DFT results

ScTb<sub>6</sub>S<sub>8</sub> [Fm-3m] / phonons alone in r2SCAN, at 300 K / electron mean free path λ at 300 K (r2SCAN) 6.6 nm
Rh<sub>6</sub>Sr<sub>2</sub>P<sub>5</sub> [I4/mmm] / phonons alone in r2SCAN, at 300 K / electron mean free path λ at 300 K (r2SCAN) 6.3 nm
Ta<sub>5</sub>ZrC<sub>6</sub> [C2/m] / phonons alone in r2SCAN, at 300 K / electron mean free path λ at 300 K (r2SCAN) 4.2 nm
PdLi<sub>2</sub>H<sub>2</sub> [I4/mmm] / phonons alone in r2SCAN, at 300 K / electron mean free path λ at 300 K (r2SCAN) 38.5 nm